Calculated properties

[r2SCAN+rVV10] LaLuO3(100) (Pnma) on a VN(100) (Fm-3m) substrate (remark: this method missed its lab check): bulk static dielectric constant of the film material along the film normal = 25.0, bulk ε∞ of the film material along the surface normal = 4.44
[r2SCAN+rVV10] Fm-3m BaF2(110) on monolayer MoTe2 (remark: this method missed its lab check): bulk static dielectric constant of the film material along the film normal = 7.33, bulk ε∞ of the film material along the surface normal = 2.30
[r2SCAN+rVV10] TeO2(101) (P4_12_12) on a Co(10-11) (P6_3/mmc) substrate (remark: this method missed its lab check): bulk static dielectric constant of the film material along the film normal = 21.9, bulk ε∞ of the film material along the surface normal = 5.22
[r2SCAN+rVV10] P31c Si3N4(10-10) on P-6m2 WC(10-11) (remark: this method missed its lab check): bulk static dielectric constant of the film material along the film normal = 7.84, bulk ε∞ of the film material along the surface normal = 4.07
[r2SCAN+rVV10] MgF2(100) (P4_2/mnm) on a Mo(110) (Im-3m) substrate (remark: this method missed its lab check): bulk static dielectric constant of the film material along the film normal = 5.29, bulk ε∞ of the film material along the surface normal = 1.96
[r2SCAN+rVV10] Mg(OH)2(0001) (P-3m1) on a RuAl(110) (Pm-3m) substrate (remark: this method missed its lab check): bulk static dielectric constant of the film material along the film normal = 4.10, bulk ε∞ of the film material along the surface normal = 2.56
[r2SCAN+rVV10] ZrO2(001) (P4_2/nmc) on a SrRuO3(101) (Pnma) substrate (remark: this method missed its lab check): bulk static dielectric constant of the film material along the film normal = 18.1, bulk ε∞ of the film material along the surface normal = 4.73
[r2SCAN+rVV10] Zr3GeO8(103) (I-42m) on a Fe(110) (Im-3m) substrate (remark: this method missed its lab check): bulk static dielectric constant of the film material along the film normal = 19.2, bulk ε∞ of the film material along the surface normal = 4.68
[r2SCAN+rVV10] ZrO2(111) (Fm-3m) on a monolayer MoTe2 substrate (remark: this method missed its lab check): bulk static dielectric constant of the film material along the film normal = 37.8, bulk ε∞ of the film material along the surface normal = 5.33
[r2SCAN+rVV10] P42/mnm MgF2(110) on P4/mmm TiAl(001) (remark: this method missed its lab check): bulk static dielectric constant of the film material along the film normal = 5.29, bulk ε∞ of the film material along the surface normal = 1.96
[r2SCAN+rVV10] P31c Si3N4(10-10) on Fm-3m Rh(110) (remark: this method missed its lab check): bulk static dielectric constant of the film material along the film normal = 7.84, bulk ε∞ of the film material along the surface normal = 4.07
[r2SCAN+rVV10] Pm-3m LaAlO3(110) on Im-3m Ta(110) (remark: this method missed its lab check): bulk static dielectric constant of the film material along the film normal = 29.5, bulk ε∞ of the film material along the surface normal = 4.48
[r2SCAN+rVV10] I-42d SiO2(001), distorted by relaxation, on Im-3m W(100) (remark: this method missed its lab check): bulk static dielectric constant of the film material along the film normal = 4.02, bulk ε∞ of the film material along the surface normal = 2.21
[r2SCAN+rVV10] Ia-3 Lu2O3(110) on Pm-3m RuAl(110) (remark: this method missed its lab check): bulk static dielectric constant of the film material along the film normal = 11.8, bulk ε∞ of the film material along the surface normal = 3.94
[r2SCAN+rVV10] SrF2(111) (Fm-3m) on a Ru(0001) (P6_3/mmc) substrate (remark: this method missed its lab check): bulk static dielectric constant of the film material along the film normal = 6.49, bulk ε∞ of the film material along the surface normal = 2.18
[r2SCAN+rVV10] ZrO2(100) (Pca2_1) on a ZrN(100) (Fm-3m) substrate (remark: this method missed its lab check): bulk static dielectric constant of the film material along the film normal = 21.5, bulk ε∞ of the film material along the surface normal = 4.96